tetragonal Ta4VMo (No. 139)
functional: DFT (r2SCAN)
bulk modulus: 209 GPa

tetragonal GaAlAsSb (No. 115), neutral vacancy on the Al sublattice (next to 4 Sb), 32-atom cell
functional: DFT (r2SCAN)
average outward breathing displacement of the defect's nearest neighbours: -0.309 angstrom
maximum host-atom displacement: 0.311 angstrom

triclinic GaAsS3Se (No. 1), neutral vacancy on the Ga sublattice, 36-atom cell, from the pure elements
functional: DFT (PBEsol)
energy of formation: 2.70 eV

hexagonal Hf3Rh2In3 (No. 189)
functional: DFT (PBEsol)
density of states within about 0.4 eV of the Fermi energy: 0.461 states/eV per atom